First-principles data

We ran r2SCAN with semicore states on an In atom (bonded to 6 O at 2.11 to 2.51 Å) in amorphous InGaZnO4 (cooled at 3 K/ps) (defect-free, quenched sample 5) (remark: such values missed their lab check, which had only other elements; a learned potential made the glass) and found that its nuclear quadrupole interaction constant C_Q(¹¹⁵In) is 290 MHz. When one impact of a neutral 25 eV Ar atom on initially bare Si(100), with buckled dimers (p(2×2)), after adding 10.2 Cl per nm² (incident along the normal, on a line that passes 1.95 Å from Cl 1.1 Å below the top and 1.75 Å from Si 4.3 Å below the top, slab at 0 K, at the moment of the greatest force on the projectile) is calculated with PBEsol on r2SCAN geometries (remark: not checked against measurements; one trajectory, not a mean), the potential energy referenced to the undisturbed surface and a distant projectile is 12.47 eV. We ran DFT-PBEsol on the N_i defect in B1 MgO (in the lowest form on its migration path) (remark: not checked against measurements) and found that its defect relaxation volume in charge state +1 at EF = E_VBM is 15.0 Å3 and its relaxation volume at charge +1, Fermi level at the bottom of the conduction band is 24.8 Å3. We ran ωB97M-V//ωB97X-D3(BJ) on the gas-phase dissociation RuI(CO)⁺ → RuI⁺ + CO (remark: not checked against measurements) and found that its ΔE_diss(0 K) is 1.45 eV.